Simulation summary

Task: estimate the hybrid DFT (HSE06) result for a Se dopant on an As site adjacent to a vacant Ga site (Se_As–Va_Ga) in cubic GaAs (charge -1, spin 1/2, about Cs symmetry, nucleus: As with 4 Ga at 2.45 to 2.47 Å, 4.15 Å from the atom with the most spin, mean of 2 alike) (remark: probably depends on the cell's size; rough, as it's sensitive to the k-mesh).
Answer: quadrupole coupling eQVzz/h of ⁷⁵As -5.82 MHz and field-gradient asymmetry η 0.85